According to r2SCAN+D3(BJ), the (110) surface of BiO2 in C2/c (10.7 Å film) has a surface energy of 1.2 J m⁻².
At the DFT (r2SCAN) level, the (001) Y5SnS4 surface in No. 87 (11.2 Å film) shows a surface energy of 0.6 J m⁻².